Calculated properties

- anti-CdI2-type OTi2, at 4 GPa: PBE average DOS within approximately ±0.2 eV of the Fermi level 0.356 states/eV per atom, mean Fermi velocity ⟨vF⟩ 3.824 10⁵ m/s
- Ga2Ta in P6/mmm: PBEsol average DOS within approximately ±0.2 eV of the Fermi level 0.529 states/eV per atom, mean Fermi velocity ⟨vF⟩ 4.462 10⁵ m/s